First-principles data

Calculations on Co1 Ir1 (P4/mmm, tetragonal) with r²SCAN+rVV10 (remark: doubtful: it includes the strain energy of another functional's geometry) yield an alloy formation energy referenced to the Fm3̄m phases of iridium and cobalt of 111.7 meV/atom.